Computed values

gaseous AlCpH2, name: (cyclopentadienyl)dihydridoaluminium
functional: binary-encounter-Bethe (BEB) theory on Hartree-Fock orbitals with an ωB97M-V threshold
remark: not checked against measurements
Maxwellian-averaged ionization rate coefficient at an electron temperature of 2 eV: 6e-16 m³/s
Maxwellian-averaged ionization rate coefficient at an electron temperature of 3 eV: 4e-15 m³/s
Maxwellian-averaged ionization rate coefficient at an electron temperature of 5 eV: 2.3e-14 m³/s
Maxwellian-averaged ionization rate coefficient at an electron temperature of 10 eV: 1.1e-13 m³/s

bare W(110), reaction HfCp(NMe2)3 → Hf(C5H5)(NMe2)2* + NMe2* (HfCp(NMe2)3 = (cyclopentadienyl)tris(dimethylamido)hafnium) at a full inhibitor layer of (dimethylamino)trimethylsilane (bound by SiMe3(NMe2) → SiC5H14N* + ½ H2; 2.0 per nm²), 1.48 nm² cell, gas at 10 Pa
functional: transition-state theory on rev-vdW-DF2//r2SCAN+rVV10
remark: not checked against measurements; from a constrained structure, not a true saddle; the final products' energy is unknown; the inhibitors move aside, over an unknown barrier; with estimated vibrations
log10 of the net rate per site in s⁻¹ at 150 °C, ignoring competing reactions: -35.1
log10 of the net rate per site in s⁻¹ at 250 °C, ignoring competing reactions: -29.8
log10 of the net rate per site in s⁻¹ at 350 °C, ignoring competing reactions: -26.1

sublimation 1/2 Cu2(C10H19N2)2(s) → CuC10H19N2(g) (C10H19N2 has SMILES CC(C)(C)N=C1CCC(C)(C)[N-]1), 2 formula units per primitive cell of the P21/c molecular crystal
functional: r2SCAN+rVV10//rev-vdW-DF2
remark: the same calculation in rev-vdW-DF2 missed its lab check on differences between like compounds
E_sub (no ZPE or thermal corrections): 334.7 kJ mol⁻¹
sublimation enthalpy ΔH_sub at 298 K: 327.9 kJ mol⁻¹

wurtzite gallium(III) nitride (space group P6₃mc, hexagonal), Pb_{Ga}, net charge +1 per defect, number density 1 x 10^20/cm^3, scattering by free charge carriers excluded
functional: PBEsol (partly with r2SCAN force constants) + T-matrix and Boltzmann transport
remark: the same calculation in r2SCAN missed its lab check on dopants that give free carriers; the defect's scattering is probably a little low; from a small supercell, whose images affect the defect strongly
κ_L (⊥ c, 300 K): 95.1 W m-1 K-1
κ_ph(300 K) along c: 93.3 W m-1 K-1

bare Mo(110) surface, reaction SiMe2(nOct)(NMe2) → SiMe2(nOct)* + NMe2* (SiMe2(nOct)(NMe2) = (dimethylamino)dimethyl(octyl)silane), supercell area of 1.54 nm²
functional: r2SCAN+rVV10
remark: not checked against measurements
energy of the adsorbed products relative to the separated reactants, with surface annealing: -2.70 eV

pair of neutral As and Hg atoms in vacuum, energetically lowest electronic state obtained
functional: scalar-relativistic r2SCAN
HOMO level at 0.35 Å separation: -3.57 eV
HOMO level at 0.4 Å separation: -4.62 eV
HOMO level at 0.45 Å separation: -3.56 eV
HOMO level at 0.5 Å separation: -3.16 eV
HOMO level at 0.6 Å separation: -2.59 eV
HOMO level at 0.7 Å separation: -2.40 eV

Ir-substituting Mn at the [001] symmetric tilt Σ5 (310) grain boundary in CsCl-type IrAl, area per solute atom of 0.85 nm²
functional: r2SCAN
remark: not checked against measurements
Rice-Wang ΔW_sep per solute, most favorable free-surface site on either side of the fracture (< 0 embrittling): -0.88 eV
areal change in separation energy caused by the solute, for the most favorable site on either fracture surface: -0.17 J/m²
E(solute at its most stable site on either fracture surface) − E(solute substituted in bulk IrAl): -1.05 eV

single Mo adatom on one layer of pseudomorphic Pt on Ru(0001)
functional: transition-state theory on r2SCAN+rVV10
remark: not checked against measurements; the added element's arrangement is assumed
hop frequency per pathway in the easiest direction at 25 °C: 1.4e+10 s⁻¹
hop frequency per pathway in the easiest direction at 100 °C: 3.8e+10 s⁻¹

Si₀.₅Ge₀.₅(100)-(2×1), with one Cl on each dimer atom, etch step (*Si)SiCl3 → *SiCl + SiCl2(g) (SiCl2 leaving; once the site has reacted with 2 Cl2), cell area 1.22 nm²
functional: RPBE//r2SCAN+rVV10
remark: r2SCAN+rVV10 missed its lab check on barriers; a better way to the gas may need less; includes the strain of a crowded layer; one random arrangement of the alloy
overall energy barrier, desorption included (largest energy rise from any state to any later state): 0.52 eV

one K atom on free-standing graphene with a four-atom vacancy (one C plus its three nearest neighbours removed) whose 6 rim atoms each carry one H
functional: RPBE on r2SCAN+rVV10 geometries
remark: the same calculation in r2SCAN+rVV10 missed its lab check
E_ads at the most favorable site, referenced to the isolated atom, positive for binding: 1.46 eV
transition-state energy for penetration relative to the free atom: -0.01 eV
relative energy of the deepest site (zero: adatom on pristine sheet): -0.57 eV
energy of the penetration transition state referenced to the adatom on the pristine sheet: 0.87 eV

splitting of the Ge-Ge bond by HF under aqueous conditions in the GeHF₂-GeH₃ cluster representing germanium, 3 additional explicit H₂O, etchant at 1 mol L⁻¹, associative reaction path
functional: r2SCAN-D4/SMD//B3LYP-D4
remark: this method missed its lab check; the vibrations don't confirm a saddle
ΔG(TS2, Ge–Ge cleavage) vs. separated reactants at 25 °C: 151.2 kJ mol⁻¹

diamond cubic Si (space group Fd-3m), B on Si's site next to interstitial Cr, charge +1, spin 2, about Cs symmetry, nucleus: Cr with 1 B at 2.23 Å and 9 Si at 2.47 to 2.82 Å, part of the defect and with the most spin
functional: PBEsol on HSE06 geometries
remark: transition-metal guests' couplings missed their lab check; the orbital term is left out, and may be large
A_iso(⁵³Cr): 14.3 MHz
chromium-53 anisotropic hyperfine coupling T (A∥ = a_iso + 2T): 1.91 MHz

C-type yttria, boron hopping between interstitial positions, path: the lowest for long-range travel, charge +3
functional: PBEsol
remark: a rival form or path lies close; not checked against measurements
lowest eigenvalue of the saddle-point elastic dipole tensor relative to the orientation-averaged ground state (positive for lattice expansion): -10.7 eV
middle principal value of the elastic dipole difference between the transition state and the orientational average of the ground state, positive for expansion: 0.1 eV
highest principal value of the activation elastic dipole tensor (saddle point minus orientation-averaged ground state, positive for expansion): 1.2 eV

the gas-phase ion-pair formation e⁻ + Ir(C5Me5)(CO) → Ir(C5Me5)⁻ + CO⁺ + e⁻
functional: PBE0-D3(BJ)//ωB97X-D3(BJ)
remark: not checked against measurements; a ground state's spin is unsure
thermochemical reaction threshold ΔE(0 K): 16.24 eV

In-Ga-Zn oxide (amorphous, 2:1:3 metal atomic ratio), 24 In atoms, defect-free, melt-quenched sample 1
functional: r2SCAN
remark: such values missed their lab check, which had only other elements; a learned potential made the glass
mean abs(C_Q) of In-115 over all sites: 196 MHz
average absolute nuclear quadrupole coupling constant (C_Q) of ¹¹⁵In for the 5 sites with 5-fold oxygen coordination: 221 MHz
average absolute nuclear quadrupole coupling constant (C_Q) of ¹¹⁵In for the 18 sites with 6-fold oxygen coordination: 190 MHz

gas-phase dissociative ionization e⁻ + GaMe(AsH3) → Ga(AsH3)⁺ + CH3 + 2 e⁻
functional: PBE0-D3(BJ)//ωB97X-D3(BJ)
remark: not checked against measurements
thermochemical reaction threshold ΔE(0 K): 7.93 eV

amorphous In-Ga-Zn oxide (In:Ga:Zn = 1:1:2), Ga atom (bonded to 4 O; 3.62 Å from the defect) at an O vacancy holding two H (charge +2; as one H on metal and a hydroxyl; the missing O was bonded to 1 In and 3 Zn; nearest metals Zn at 2.0 Å, Zn at 2.0 Å, In at 2.1 Å, Zn at 2.4 Å and Zn at 3.6 Å)
functional: HSE06 on r2SCAN geometries
remark: such values missed their lab check; a learned potential made the glass; the sign means little, as η is near 1
⁷¹Ga quadrupole coupling C_Q (eQV_zz/h): -18.6 MHz

4H-silicon carbide, Niᵢ, total magnetic moment 1 μB for q = +1 and 0 μB for q = 0
functional: r2SCAN
remark: such barriers missed their lab check, and real ones can be far lower
classical h⁺ capture barrier (CCD curve crossing, q_initial = 0): 0.00 eV
Marcus-theory energy barrier to hole capture, initial charge 0: 0.01 eV

1H-WS₂ monolayer, free-standing, with one top-side S point vacancy and one Cs atom
functional: RPBE on r2SCAN+rVV10 geometries
remark: not checked against measurements
through-sheet diffusion barrier from above, starting at the landing site: 13.69 eV
permeation barrier through the sheet from the lower side, relative to the adsorption site where the atom lands: 13.39 eV

LaF3(0001), ligand transfer F* + SiBr4 → Br* + SiFBr3, which hands Br to a top La atom (originally bonded to 9 F), 1.33 nm² cell
functional: RPBE//r2SCAN+rVV10
remark: not checked against measurements
reactant adsorption energy before reaction (negative means binding): 0.34 eV
ΔE_rxn (separated reactants → separated products): -0.41 eV
final-state energy before desorption, relative to the separated reactants: -0.06 eV
product desorption energy: -0.35 eV

La-doped layered hexagonal AlN (25% of cation sites, layers held flat), zero stress, one Al₃₆La₁₂N₄₈ special quasirandom structure (SQS)
functional: HSE06 on r2SCAN+rVV10 geometries
remark: this method missed its lab check
theoretical band gap E_g (counting any defect levels): 2.34 eV

the reaction HF* → F* + H* on Al-terminated Al3Ta(110)
functional: rev-vdW-DF2
remark: not checked against measurements
ΔE_r (each adsorbed species calculated separately): -1.32 eV

gaseous In(MeCp), name: (methylcyclopentadienyl)indium
functional: ωB97M-V//ωB97X-D3(BJ)
remark: not checked against measurements; more diffuse functions might bind the anion more; the ion is at best metastable
EA_adiab: -0.25 eV
vertical electron detachment energy of the anion: 0.11 eV

Ni substituting for Si at the (110) twin boundary in MnP-type NiSi, 1.47 solute atoms per nm²
functional: RPBE
remark: not checked against measurements
segregation energy at the most favorable site relative to the corresponding bulk NiSi site, negative if segregating: -0.93 eV

gas-phase dissociative electron attachment e⁻ + SnMeBr3 → SnMeBr2 + Br⁻
functional: ωB97M-V//ωB97X-D3(BJ)
remark: not checked against measurements
thermochemical reaction threshold ΔE(0 K): -0.10 eV

e + FeF(CO) → CO + FeF+ + 2e (dissociative ionization, gas phase)
functional: B2GP-PLYP-D3(BJ)//ωB97X-D3(BJ)
remark: not checked against measurements; spin-contaminated
thermochemical reaction threshold ΔE(0 K): 9.69 eV

Ru lattice-matched in-plane to an Cu(111) substrate
functional: rev-vdW-DF2
remark: the same calculation in r2SCAN+rVV10 missed its lab check on wetting
formation energy per atom of monolayer 1 relative to the unstrained bulk metal (negative = wetting): 0.93 eV
incremental formation energy per atom of layer 2 vs. unstrained bulk metal: 0.17 eV
incremental formation energy per atom of layer 3 vs. unstrained bulk metal: 0.26 eV
areal energy cost of depositing the first monolayer from the bulk metal (negative if favorable): 2.66 J/m²
adsorption energy per atom of the first monolayer, free-atom reference (positive = exothermic): 6.23 eV
ΔE_bury per atom (first ML beneath one substrate layer): -0.13 eV

a-Al₂O₃ slab with 7.2 surface OH per nm², reaction O-H* + MoCl5 → O-MoCl4* + HCl at a full inhibitor layer of ethanethiol (bound by EtSH + OH* → C2H5S* + H2O; 4.5 per nm²), less one molecule per cell,, 1.11 nm² surface unit cell, gas-phase pressure of 10 Pa
functional: transition-state theory on rev-vdW-DF2//r2SCAN+rVV10
remark: not checked against measurements; one patch of a glass that a learned potential made; the slab has a lower form; with estimated vibrations
log10 of the net rate per site in s⁻¹ at 250 °C, ignoring competing reactions: 3.6
log10 of the net rate per site in s⁻¹ at 400 °C, ignoring competing reactions: 2.5
log10 of the net rate per site in s⁻¹ at 550 °C, ignoring competing reactions: 1.8

gaseous FeCp(SiH3)(CO), name: carbonyl(cyclopentadienyl)(silyl)iron
functional: r2SCAN-D4//ωB97X-D3(BJ)
remark: the singlet is spin-contaminated, so the true gap may differ much
singlet–triplet electronic energy gap (E_S − E_T): 0.22 eV

Rh(CH₂CHCH₂)(CO)₂* → Rh(CO)₂* + CH₂CHCH₂* on Rh(211)
functional: harmonic transition-state theory on rev-vdW-DF2
remark: this method missed its lab check on barriers; an earlier saddle may be higher
log10 of the forward rate coefficient in s⁻¹ at 200 °C: 12.7
log10 of the forward rate coefficient in s⁻¹ at 300 °C: 12.9
log10 of the forward rate coefficient in s⁻¹ at 400 °C: 12.9
log10 of the reverse rate constant in s⁻¹ at 300 °C, per site at unit coverages: 9.0
log10 of the reactive uptake coefficient per gas-surface collision at T = 300 °C: 0.0

gaseous CrO2(OH), name: hydroxodioxochromium
functional: ωB97X-D3(BJ)
net Hirshfeld charge on the Cr atom: 0.82 e
q_Hirshfeld of each terminal O on the central Cr: -0.33 e
charge on the hydroxy group from Hirshfeld population analysis: -0.15 e
spin population (Hirshfeld) of the chromium atom: 1.12
Hirshfeld spin population of each monatomic O ligand on the central Cr: -0.07
spin population (Hirshfeld) of the hydroxido ligand: 0.00

interstitial H near the interface of amorphous Al2O3 on β-Ga2O3(-201), 0.0 Å into the β-Ga2O3 from interface 2, bonded to 1 O at charge +1, bonded to 1 Ga at charge -1
functional: HSE06
remark: one site in one model; its depth differs with its charge
M_tot (spin) for charge state -1: 0.00 μ_B
nearest-neighbour distance of the H atom (H–Ga), q = -1: 1.576 Å
partial charge of the hydrogen atom from intrinsic atomic orbitals, charge state -1: -0.18 e